{"compound": "the gas-phase dissociation SiHFClBr⁺ → SiFClBr + H⁺", "method": "ωB97M-V//ωB97X-D3(BJ)", "remark": "not checked against measurements", "E_diss at 0 K [eV]": 6.50}
{"compound": "Sc/Ta co-doped tetragonal HfO2 (P42/nmc) with 6.25% Sc and 6.25% Ta on the cation sites", "system": "fully relaxed, single Hf28Sc2Ta2O64 SQS", "method": "LDA", "remark": "the same calculation in r2SCAN+rVV10 missed its lab check", "energy referenced to the polar Pca21 structure [meV per formula unit]": 67.6}
{"compound": "gas-phase protolysis Ni(CH2CHCH2)Cp + HCl → NiCpCl + CH3CHCH2", "method": "ωB97X-D3(BJ)", "ΔS of reaction at 1 bar and 298 K [J/(mol K)]": 47.7, "vibrational zero-point term in ΔrH [kJ mol⁻¹]": 7.6}
{"compound": "a-InZnO (In:Zn = 2:1)", "system": "Zn atom (bonded to 5 O; 3.28 Å from the defect) at an O vacancy (charge 0; the missing O was bonded to 2 In and 2 Zn; nearest metals In at 1.7 Å, Zn at 2.2 Å, In at 2.4 Å, Zn at 2.6 Å and Zn at 3.3 Å)", "method": "r²SCAN", "remark": "not checked against measurements; a learned potential made the glass; with the core hole its sign may differ", "initial-state Zn 1s binding energy relative to the average for zinc in the defect-free film [eV]": -0.34, "ΔEB(Zn 1s, initial state) with respect to the same site in the defect-free cell [eV]": 0.13}
{"compound": "adsorbate-free Si(001)-2×1 with one C atom on the nearest crystallographically similar top site not bonded to the site", "system": "reaction AsH3(g) → AsH2* + H* (dissociative adsorption) at the two atoms of one dimer (bare Si and bare Si), 2.36 nm² surface cell", "method": "HSE06-D3(BJ)//r2SCAN+rVV10", "remark": "r2SCAN+rVV10 missed its lab check on barriers", "surface reaction barrier from the adsorbed reactant, E_act [eV]": 0.67, "ETS relative to separated reactants [eV]": -0.49, "reverse barrier [eV]": 2.11}
{"compound": "polar orthorhombic (Pca21) Hf0.5Zr0.5O2 with Ge on 6.25% of the cation sites", "system": "(001) layer biaxially strained by +2%, one Hf15Zr15Ge2O64 quasirandom cell, no configurational averaging", "method": "HSE06 on r2SCAN+rVV10 geometries", "remark": "not checked against measurements", "calculated energy band gap (counting any defect levels) [eV]": 5.63}
{"compound": "a free-standing (112) film of 8 cation layers cut from tetragonal (P42/nmc) Hf0.5Zr0.5O2", "system": "indexed on a 3.6 × 3.6 × 5.2 Å cell, Hf and Zr in alternate planes, with 1 × (O replaced by NH) on each face per 37 Å² cell", "method": "PBEsol on r2SCAN+rVV10 geometries", "remark": "not checked against measurements", "ΔE_bulk of the parent phase relative to the m-phase (P21/c) [meV per cation]": 106.6}
{"compound": "bare tungsten(110)", "system": "reaction Mo(CO)6 → Mo(CO)5* + CO* at a full inhibitor layer of (dimethylamino)trimethylsilane (bound by SiMe3(NMe2) → SiC5H14N* + ½ H2; 2.0 per nm²), less one molecule per cell,, 1.48 nm² surface unit cell, gas-phase pressure of 10 Pa", "method": "transition-state theory on optB88-vdW//r2SCAN+rVV10", "remark": "not checked against measurements; an upper limit; with estimated vibrations", "lg of the reactive collision probability at the surface at 250 °C": 0.0}
{"compound": "SF4 on Si(100)-(2×1) with each dimer atom capped by a single Cl", "system": "coverage 0.85 per nm², reacted: split into SF2 (unbound) and 2 × F (on Si), 2 S-F bonds opened", "method": "ωB97M-V//r2SCAN+rVV10", "remark": "not checked against measurements; other products may be lower", "reactive adsorption energy E_ads vs. gas-phase adsorbate (more negative = stronger binding) [eV]": -3.03}
{"compound": "a-Si3N4 with 4.3 NH2/nm² and 4.3 NH/nm²", "system": "reaction N-H* + MoO2Cl2 → N-MoO2Cl* + HCl at a full inhibitor layer of benzenethiol (bound by PhSH + NH2* → C6H5S* + NH3; 3.4 per nm²), 1.16 nm² supercell", "method": "r2SCAN+rVV10", "remark": "one patch of a glass that a learned potential made; the slab has a lower form", "q_Bader of the reacting N atom at the transition state [e]": -2.00, "q_Bader of the reacting H atom at the transition state [e]": 0.41, "q_Bader of the reacting Mo atom at the transition state [e]": 2.49, "q_Bader of the reacting Cl atom at the transition state [e]": -0.52}
{"compound": "aqueous [Pb(H2O)6]²⁺", "system": "distorted pentagonal pyramidal, singlet", "method": "ωB97M-V/SMD//B3LYP-D4 with no outer waters", "lowest Wiberg index between lead and an aqua ligand": 0.15, "WBI_max(Pb–OH₂)": 0.26}
{"compound": "Mo(110) with adsorbed CH2CHCCH", "method": "rev-vdW-DF2", "remark": "this method missed its lab check on binding energies", "adsorption free energy in the harmonic approximation at 200 °C and 10 Pa [eV]": -3.48, "adsorption free energy in the harmonic approximation at 300 °C and 10 Pa [eV]": -3.17, "adsorption free energy in the harmonic approximation at 400 °C and 10 Pa [eV]": -2.87}
{"compound": "bare ruthenium(0001)", "system": "reaction Ru(tmm)(CO)3 → Ru(tmm)(CO)2* + CO* (Ru(tmm)(CO)3 = tricarbonyl(trimethylenemethane)ruthenium) at a full inhibitor layer of pentanenitrile (bound by BuCN → C5H8N* + ½ H2; 2.5 per nm²), 1.57 nm² surface unit cell, gas-phase pressure of 10 Pa", "method": "transition-state theory on r2SCAN+rVV10", "remark": "not checked against measurements; from a constrained structure, not a true saddle; the inhibitors move aside, over an unknown barrier; the product can fall back, so it assumes a further step that takes 1 s; the top may be a constrained point on the way into the layer; with estimated vibrations", "log10(r_net / s⁻¹) per site at 150 °C, competing reactions neglected": -2.3, "log10(r_net / s⁻¹) per site at 250 °C, competing reactions neglected": -3.9, "log10(r_net / s⁻¹) per site at 350 °C, competing reactions neglected": -5.5}
{"compound": "gas-phase ion-pair formation e⁻ + SiMe2(SMe) → SiMe2⁺ + SMe⁻ + e⁻", "method": "PBE0-D3(BJ)//ωB97X-D3(BJ)", "remark": "not checked against measurements", "0 K thermochemical threshold energy [eV]": 8.74}
{"compound": "LuOs2Si2", "space_group": "I4/mmm", "system": "(001) top surface, current along [100], single crystal with fully diffuse surfaces", "method": "r2SCAN + a Boltzmann size-effect model", "remark": "not checked against measurements; its bulk resistivity comes from a calculation that missed its lab check", "line resistivity at 295 K (5 nm CD, aspect ratio 1) [micro-ohm cm]": 49.6, "line resistivity at 295 K (10 nm CD, aspect ratio 1) [micro-ohm cm]": 35.1, "line resistivity at 295 K (20 nm CD, aspect ratio 1) [micro-ohm cm]": 27.8}
{"compound": "polar orthorhombic (Pca21) HfO2 with Si on 3.12% of the cation sites", "system": "stress-free, single Hf31SiO64 special quasirandom structure, collective polarization reversal through the nonpolar tetragonal intermediate", "method": "r2SCAN+rVV10", "remark": "not checked against measurements", "polarisation switching barrier [meV per formula unit]": 37.8, "energy of the polarization-reversed state with respect to the starting state, for a fixed dopant arrangement [meV per formula unit]": 0.2, "Psp (half the switching charge along c) [μC cm⁻²]": 48.9}